DFT results

Calculations on V_Ge near the interface of a pseudomorphic Si0.5Ge0.5 epilayer on Si(001) (2.1 Å into the Si0.5Ge0.5 from interface 1, at a site bonded to 4 Si, Fermi level at the VBM of Si0.5Ge0.5, against Ge) with r²SCAN (remark: one site in one model; a nearby site is lower; a lower state of another sort isn't counted; not converged with the cell's size; not checked against measurements) yield a formation energy of the defect with charge q = -2 of 3.75 eV. Calculations on interstitial H near the interface of HfO2/SiO2 on Si(001) (model 2) (0.6 Å into the Si from interface 4, the lower (001) face of Si against SiO2, bonded to 1 O at charge +1, bonded to 1 Hf + 1 Si at charge -1, Fermi level at the VBM of Si, against H2 molecules) with r²SCAN (remark: one site in one model; its depth differs with its charge; not checked against measurements) yield a formation energy of the defect with charge q = +1 of 0.07 eV and a formation energy of the defect with charge q = -1 of 1.37 eV. With r²SCAN, we obtain for extra F atom at an interstitial site near the amorphous Al2O3/amorphous InGaZn4O7 interface (5.3 Å into the amorphous Al2O3 from interface 1, bonded to 2 Al at charge +1, bonded to 1 Al at charge -1, Fermi level at the VBM of amorphous InGaZn4O7, against F2 molecules) (remark: one site in one model; includes a wider rearrangement of the stack; not checked against measurements) a formation energy of the defect with charge q = 0 of -0.93 eV. Calculations on CH3CH(CH2)CH3 adsorbed on Al-terminated γ-TiAl(110) precovered with 4.4 Al(CH3) per nm² (1.37 nm² cell) with r2SCAN+rVV10//rev-vdW-DF2 (remark: the same calculation in rev-vdW-DF2 missed its lab check on clean surfaces; the slab's lower magnetic state isn't used) yield a formation energy with CH4(g) and H2(g) as reference states of 2.81 eV and an adsorption energy difference from the bare surface (positive if weaker) of 0.10 eV.